Simulation summary

When the band of the bend of CH bonded to two C and Hf (mixed with the bend of OH bonded to Si; the 5th highest in wavenumber of 6 such; 3 modes per cell) at the reacting site after the step O-Hf(C5H5)(NMe2)2* → O-HfH(C5H5)(NMe2)* + MeN=CH2 (earlier: HfCp(NMe2)3 binds at O-H and loses NMe2 as HNMe2) on α-cristobalite SiO₂(101) surface with 4.9 single silanol groups per nm² (1.6 nm² cell) is calculated with r2SCAN+rVV10 (remark: the product may have lower forms), the share of the named motion in the band is 64 %.